{"compound": "non-crystalline SiO2 with 4.1 surface OH groups per square nanometer", "system": "reaction O-[C5H13O2Si]* + HfI4 → O-HfI3* + [C5H13O2Si]I at a full inhibitor layer of trimethoxy(propyl)silane (bound by Si(nPr)(OMe)3 + H* → SiC5H13O2* + CH4O; 2.8 per nm²), less one molecule per cell,, 1.45 nm² surface unit cell", "method": "r²SCAN+rVV10", "remark": "one patch of a glass that a learned potential made; the slab has a lower form", "interatomic distance between the reacting silicon and iodine atoms at the transition state [Å]": 2.60, "interatomic distance between the reacting hafnium and oxygen atoms at the transition state [Å]": 2.50, "interatomic distance between the reacting silicon and oxygen atoms at the transition state [Å]": 1.96, "interatomic distance between the reacting hafnium and iodine atoms at the transition state [Å]": 4.52}